First-principles data

According to DFT (PBEsol), TiZnCd2 (P4/mmm) (on the lattice of TiZnIn2) has a near-Fermi-level density of states (DOS, window half-width ≈ 0.2 eV) of 0.942 states/eV per atom, a mean Fermi velocity ⟨v_F⟩ of 3.143 10⁵ m/s, a max. atomic spin moment m_s of 0.000 Bohr magnetons, a VRH Poisson's ratio of 0.322, a polycrystalline longitudinal sound velocity of 3.991 km/s and an isotropic aggregate V_S of 2.043 km/s.